Compound & Space group & Method & Static k value \\
\hline
potassium hexafluoroplatinate(IV) & No. 164 & r²SCAN & 6.0 \\